Computed values

Formula & Case & Theory & Remark & avg. bond length (cation layer no. 1 from the +P surface) [Å] & avg. bond length (cation layer no. 2 from the +P surface) [Å] & avg. bond length (cation layer no. 3 from the +P surface) [Å] & avg. bond length (cation layer no. 4 from the +P surface) [Å] & avg. bond length (cation layer no. 5 from the +P surface) [Å] & avg. bond length (cation layer no. 6 from the +P surface) [Å] \\
\hline
a free-standing (011) film of 8 cation layers cut from polar orthorhombic (Pca21) Hf0.5Zr0.5O2 & polar axis c, Hf and Zr in alternate planes, with 3 × (O added as a peroxide) on each face per 37 Å² cell & r2SCAN+rVV10 & not checked against measurements & 2.110 & 2.143 & 2.116 & 2.127 & 2.119 & 2.125 \\